We ran r²SCAN+D4 on a neutral K vacancy in RbKAgP [P21/m] (32-atom cell, from the pure elements) and found that its defect formation energy is 1.6 eV.
When In2Al4N3P3 [Cm] is calculated with DFT (r2SCAN), the electronic DOS in a window of about ±0.4 eV centered on the Fermi energy is 0.082 states/eV per atom.
We ran MACE-MPA-0 (machine-learned potential) on PdZn5 [Amm2] and found that its bulk modulus B_0 is 82 GPa.
When the Cd2ZnTe3 (010) surface [Cc] (20.2 Å film) is calculated with DFT (r2SCAN), the conduction band minimum below the vacuum level is 3.9 eV.